DFT results

Within r2SCAN, the strontium aluminum oxide SrAl2O4 (Pnma) is found to have a ΔE(VB1–VB2) of 0.06 eV.
Within r2SCAN+rVV10, C5H6O4 (P-1) is found to have a ΔE(VB1–VB2) of 0.00 eV.
Rb2Li3Br5 (C2/m) was studied in r2SCAN+rVV10, where its ΔE(VB1–VB2) equals 0.10 eV.
Within r2SCAN+rVV10, Te (R-3) is found to have a ΔE(VB1–VB2) of 0.00 eV.